formula & symmetry & method & remark & alloy formation enthalpy from the Cm parent compounds Ti4CoAl3 and Ti4RhAl3 [meV/atom] \\
\hline
Ti8CoRhAl6 & P1 & DFT-r2SCAN & doubtful: it includes the strain energy of another functional's geometry & 1.366 \\